Calculated properties

Crystal & Symmetry & Theory & Result \\
\hline
MnF4 & Cmce & r2SCAN+rVV10 & net magnetization 0.0 μ_B/atom \\
K3Ac2Ta3O12 & R-3 & hybrid DFT (HSE06) & formation energy -2.9 eV per atom \\
CaPdZn & Pnma & DFT (r2SCAN) & volume per atom 20 Å³/atom \\
CsAg2Sb2 & P4/mmm & DFT (r2SCAN) & density 6.21 g/cm^3; decomposition energy (negative if stable) 43 meV atom⁻¹; cohesive energy per atom 2.54 eV per atom; DOS at the Fermi level 0.24 per eV per atom \\
CsPdVF6 & Imma & r2SCAN+U & net magnetization 0.0 μ_B/atom \\
CaNi4Si2 & I4/mcm & DFT (r2SCAN) & volume per atom 13 Å³/atom \\
Sr2FeInO5 & Ima2 & r2SCANh & formation energy -2.4 eV per atom \\
CsCuF5 & Immm & DFT (r2SCAN) & volume per atom 16 Å³/atom \\
PdF2 & Cmmm & DFT (r2SCAN) & largest atomic magnetic moment 1.27 Bohr magnetons; μ0M 0.00 T; lowest energy among non-FM spin configurations, referenced to FM -68.9 meV per magnetic atom \\
Li14N5 & R-3m & a learned potential, on a structure that the potential relaxed and DFT didn't & volume after relaxation with a machine-learning interatomic potential instead of DFT 8.68 Å³/atom; MLIP formation energy (MLIP-relaxed structure, no DFT relaxation) -0.386 eV per atom; ML-potential decomposition energy (negative if stable, structure relaxed by the potential and not by DFT) 55 meV atom⁻¹ \\
MnVOF4 & Cc & DFT (PBE) & density 3.57 g/cm^3; decomposition energy (negative if stable) 23 meV atom⁻¹; cohesive energy per atom 4.97 eV per atom \\
ReMnB & Pnma & DFT (PBE) & largest atomic magnetic moment 0.63 Bohr magnetons; μ0M 0.00 T; Fermi-level spin polarization magnitude 0.0 %; lowest energy among non-FM spin configurations, referenced to FM -65 meV per magnetic atom \\
CaMnCl4 & I41/a & r2SCAN+U & largest atomic magnetic moment 4.39 Bohr magnetons; μ0M 0.00 T; lowest energy among non-FM spin configurations, referenced to FM -2 meV per magnetic atom \\
V2Mo3C5 & P63/mmc & DFT (PBE) & K0 331 GPa \\
TaO & Fm-3m & DFT (r2SCAN) & net magnetization 0.0 μ_B/atom \\
perovskite SmTiO3 & - & DFT (r2SCAN) & density 6.85 g/cm^3; decomposition energy (negative if stable) 5 meV atom⁻¹ \\
RbBaF3 & R3c & hybrid DFT (HSE06) & formation energy -3.5 eV per atom \\
Rb2CuInCl6 & Cmcm & hybrid DFT (HSE06) & calculated lowest direct bandgap 0.51 eV \\
KLi2CuCl4 & I-42m & r2SCAN+rVV10 & formation energy -1.7 eV per atom \\
Cs3Zn4Sb5O18 & C2/m & r2SCAN+rVV10 & K0 56 GPa \\
CsMoCl4 & P4/mmm & r2SCAN+U+rVV10 & volume per atom 32 Å³/atom \\
CdFe2S4 & P-421m & DFT (r2SCAN) & volume per atom 22 Å³/atom \\
TmCuSn & F-43m & DFT (PBE) & volume per atom 22 Å³/atom \\
baryte (BaSO4) & - & DFT (r2SCAN) & net magnetization 0.0 μ_B/atom \\